Simulation summary

PET-OMAD-S (machine-learned potential) run on Pd8TeS in P-4, under +4.5% shear between [110] and [001] finished: energy relative to the unstrained cell = 3.405 meV/atom, shear stress = 1.458 GPa
DFT (r2SCAN) run on BeZnSeTe in Pmm2, -3% equibiaxial strain in (010), other strain components zero finished: static dielectric constant = 8.8